At the r2SCAN-D4//ωB97X-D3(BJ) level, gaseous Ti(MeCp)Cl3 (name: trichloro(methylcyclopentadienyl)titanium) (remark: not checked against measurements) shows a vertical ionisation energy (VIE) of 9.05 eV, an adiabatic ionisation energy of 8.69 eV, a vertical electron affinity EA_v of 1.33 eV, an electron affinity E(optimized neutral) − E(optimized anion) of 1.83 eV and an anion VDE of 2.07 eV.
According to r2SCAN+rVV10, an MFM capacitor of tetragonal (P4mm) KNbO3 (001) with its Ir-terminated IrAl(001) top and bottom electrodes shorted (17 cation layers, KO-terminated, CsCl-type IrAl strained to match the film, abrupt interfaces, single domain, layers numbered from the interface the polarization points away from) (remark: not checked against measurements; the electrode is strained by up to 6.1%) has a layer-averaged cation Bader charge (cation layer 1) of 0.78 e, a layer-averaged cation Bader charge (cation layer 2) of 2.83 e, a layer-averaged cation Bader charge (cation layer 3) of 0.83 e, a layer-averaged cation Bader charge (cation layer 4) of 2.86 e, a layer-averaged cation Bader charge (cation layer 5) of 0.83 e and a layer-averaged cation Bader charge (cation layer 6) of 2.86 e.
According to B2GP-PLYP-D3(BJ)//ωB97X-D3(BJ), the gas-phase dissociation HfCl2(OMe)2 → HfCl(OMe)2 + Cl (remark: not checked against measurements) has a D_0 of 5.36 eV.
At the r2SCAN level, hexagonal SiC (4H, P6₃mc) with 1.0×10²¹ N atoms/cm³ occupying 2.08% of the C positions (periodically repeated neutral dopants, k site coordinated by 4 Si, r2SCAN lattice constants of the pristine host, site symmetry 3m, no SOC) (remark: not checked against measurements; another form is close in energy, and other methods may prefer it) shows a number of free electrons per dopant atom of 1.
According to PBEsol ΔSCF on r2SCAN+rVV10 geometries, an F atom (in F4Mo; bonded to Mo; one of 3 alike) of reacted MoF6 (split into F4Mo (on Mo and O) and 2 × F (on Mo)) on Mo(110)-(2×1) with 0.5 ML of O in threefold hollow sites (surface coverage 0.89 nm⁻²) (remark: its lab check passed, but had no case like this; other products may be lower) has a F 1s core-electron binding energy (CEBE) from EF on a scale anchored to one measured line of 683.87 eV.
According to LAK on r2SCAN geometries, an O atom (neighbours Ga at 1.85 Å (which has 3 O), Ga at 1.86 Å (4 O), Ga at 1.97 Å (5 O); 2.99 Å from the defect) at an O vacancy (charge +1; the missing O was bonded to 4 Ga; nearest metals Ga at 1.9 Å, Ga at 2.2 Å, Ga at 2.3 Å, Ga at 2.4 Å and Ga at 3.5 Å) in amorphous In-Ga oxide (In:Ga = 1:5) (remark: not checked against measurements; a learned potential made the glass; it may ionize in a larger cell; this form is never the stable one in HSE06) has an A_iso(¹⁷O) of -67.6 MHz, a ¹⁷O hyperfine coupling Axx (smallest-magnitude principal value) of -60.6 MHz, a ¹⁷O hyperfine principal value (intermediate in magnitude) of -60.7 MHz and a ¹⁷O hyperfine coupling Azz (largest-magnitude principal value) of -81.6 MHz.
At the ωB97M-V//ωB97X-D3(BJ) level, the H⁻ + CHF2CF2CF2 dissociation channel of the weakly bound gas-phase adduct CHF2CF2CHF2⁻ (parent molecule: 1,1,2,2,3,3-hexafluoropropane) (remark: not checked against measurements; the ion is at best metastable) shows a 0 K dissociation energy of 3.51 eV.
At the HSE06-D3(BJ)//r2SCAN+rVV10 level, the reaction Zn* + 2 F* + pyridine(g) → Zn vacancy + ZnF2(py)(g) (py = pyridine) at a top Zn atom (originally bonded to 5 F) on (110) ZnF2 (periodic surface cell, 1.65 nm² in area) (remark: not checked against measurements) shows a ΔE_rxn per atom removed (overall reaction) of 2.46 eV.